DFT results

With PBEsol, we obtain for a (11-20) slab of BaNa2S2 (space group P-3m1, #164) (thickness t = 6.8 Å) an electron affinity χ of 2.20 eV. With PBEsol, we obtain for B substituting for N (next to 6 Ti) in TiZrCN (space group R3m) (25% B) a density of states within about 0.4 eV of the Fermi energy of 0.286 states/eV per atom. With PBEsol, we obtain for a (100) film of Pt2GeSi (about 7 Å thick ({110} on the underlying tetragonal axes)) a calculated bandgap of 0.00 eV. With r²SCAN+rVV10, we obtain for Cu3PAs (space group Pmm2, #25) a density of states within about 0.4 eV of the Fermi energy of 0.473 states/eV per atom.